Computed values

gaseous Si(CH2Ph)F3, name: (benzyl)trifluorosilane | r2SCAN-D4//ωB97X-D3(BJ) (remark: this method's mean absolute error is over its lab check's limit; the ion is at best metastable) | EA_adiab: -0.39 eV
amorphous In-Ga-Zn-O (In:Ga:Zn = 1:2:1), O atom (neighbours Ga at 1.94 Å (which has 5 O), Zn at 2.02 Å (4 O), Ga at 2.03 Å (4 O), In at 2.31 Å (4 O); 1.83 Å from the defect) at an O vacancy holding one H (charge 0; as H on metal; the missing O was bonded to 1 In and 2 Ga; nearest metals In at 1.5 Å, Ga at 1.8 Å, Zn at 2.3 Å, Ga at 2.8 Å and Zn at 3.7 Å) | LAK on r2SCAN geometries (remark: not checked against measurements; a learned potential made the glass; this form is never the stable one in HSE06) | isotropic component of the ¹⁷O hyperfine tensor: -45.6 MHz | principal value of A(¹⁷O) with the smallest magnitude: -32.9 MHz | principal ¹⁷O hyperfine coupling constant of intermediate magnitude: -33.1 MHz | ¹⁷O hyperfine principal value (largest in magnitude): -70.9 MHz
hydroxylated β-Ga2O3(010), with 5.8 terminal OH and 5.8 bridging OH per nm², band of the Ga-O stretch of OH bonded to Ga (the highest in wavenumber of 3 such; 4 modes per cell), 1.4 nm² cell | r2SCAN+rVV10 | ⟨d⟩ of the stretching bonds: 1.808 angstrom
NH$_2$/NH-terminated a-Si$_3$N$_4$ (4.3 NH$_2$ nm⁻², 4.3 NH nm⁻²), C atom (in C6H10; bonded to 3 H and C; one of 2 alike) of reacted 3-hexyne (inserted into a surface Si-N bond), θ = 0.86 nm⁻² | r2SCAN on r2SCAN+rVV10 geometries (remark: one small patch, and a learned potential made the glass; the surface is metastable, as it has a lower form; other products may be lower) | Bader effective charge of carbon in the ground state: -0.02 e | net Bader charge of the core-ionized carbon atom, core-hole charge included: -1.09 e | gain in QTAIM electron population of the adsorbate due to the core hole (exaggerates the charge transfer): 0.15 | spread of the C 1s initial-state shifts across like atoms (highest minus lowest): 0.23 eV
gaseous S(OH)2 | PBE0-D3(BJ) | magnitude of the dipole moment: 0.67 D | E(HOMO): -6.61 eV | calculated ΔE$_{HOMO}$-LUMO: 6.09 eV | zero-point vibrational energy (ZPVE): 78.0 kJ/mol | standard molar entropy S°_m(298 K): 269 J/(mol K) | harmonic frequency of the mode with the highest IR intensity: 813 cm⁻¹
the gas-phase dissociation SiMe3(NMe2)⁺ → SiMe3 + NMe2⁺ | ωB97M-V//ωB97X-D3(BJ) (remark: not checked against measurements; a ground state's spin is unsure; the ion is taken intact, though it has a lower isomer) | ΔE of dissociation at 0 K: 5.43 eV
bare Mo(110) versus 4H-SiC(0001), with one H on each top Si atom, initial uptake of MoOCl4 with no inhibitor, precursor at 10 Pa | transition-state theory on optB88-vdW//r2SCAN+rVV10 (no better than guessing on published processes) (remark: r2SCAN+rVV10 missed its lab check on sticking probabilities; first steps on ideal surfaces, not a film's selectivity; this approach missed its lab check on selectivity; uptake on Mo(110) may be too high) | log10 of the uptake rate on Mo(110) over that on H-terminated SiC (250 °C): 15.7
amorphous In-Ga-Zn-O (In:Ga:Zn = 2:2:1), O atom (bonded to 2 In, 1 Ga and 1 Zn; 3.95 Å from the defect) at interstitial H (charge -1; as a hydroxyl; nearest metals Zn at 2.5 Å, Ga at 2.5 Å, In at 2.8 Å, Zn at 2.8 Å and In at 3.0 Å) | DFT-r2SCAN (remark: not checked against measurements; a learned potential made the glass; metals trap two of the electrons, and in HSE06 such forms are almost never as stable as charge +1; without the cell's charged background, about 0.2 eV higher per unit of positive charge; with the core hole its sign may differ) | initial-state O 1s core-level binding energy shift relative to the O average in the defect-free film: -0.13 eV | O 1s BE shift (initial state only, same atom, defective minus pristine): 0.14 eV
gas-phase dissociation Zn(OEt) → Zn + OEt | CCSD(T)//ωB97X-D3(BJ) (remark: not checked against measurements; a structure keeps a stray imaginary mode) | bond cleavage energy at 0 K: 1.30 eV
bare Co(0001), inhibitor layer of acetylacetone (enol) (bound by Hacac → C5H7O2* + ½ H2), 1.47 nm² cell | r2SCAN+rVV10 (remark: this method missed its lab check on layers' densities and losses) | saturation density of molecules, until sites are exhausted or further molecules bind over 0.9 eV more weakly than the first: 2.7 molecules per nm²
AlN(10-10), with one NH2 on each top Al and one H on each top N, surface N atom (bonded to 3 Al, and to Al of the adsorbate; 1.7 Å below the adsorbate-free surface's top heavy atom) beside the adsorbed product of the step N-H* + AlMe2Cl → N-AlMeCl* + CH4, coverage 1.08 per nm² | r2SCAN ΔSCF on r2SCAN+rVV10 geometries (remark: its lab check passed, but had no case like this; the product may have lower forms) | N 1s binding energy (referenced to the vacuum level of the adsorbate-free surface, calibrated to one measured line): 401.07 eV | N 1s CLS relative to the substrate component: 0.20 eV | N 1s initial-state shift vs. the substrate line: 0.12 eV | N 1s core-level shift from the substrate line (final-state part only): 0.08 eV
Mo(N(CH3)2)4 adsorbed on Mo(110) precovered with 9.1 C per nm², cell cross-section 1.75 nm^2 | rev-vdW-DF2 (remark: this method missed its lab check on clean surfaces; the surface itself rearranges; the layer rearranges into a lower form than its reference; it may split as it lands; the layer has a lower arrangement that the search missed; may include a further rebuilding of the surface) | surface binding energy of the adsorbate, E$_b$ (negative if bound): -4.66 eV